Within MACE-MPA-0 (machine-learned potential), In3P2As [I-4m2] is found to have an elastic constant C44 of 35.62 GPa, a Poisson's ratio (Voigt–Reuss–Hill average) of 0.320, a Vickers hardness (empirical model) of 3.947 GPa, a polycrystalline longitudinal elastic wave velocity vl of 4.523 km/s, a transverse elastic wave velocity in the polycrystal of 2.328 km/s and an elastic-constant Debye temperature TD of 256.8 K.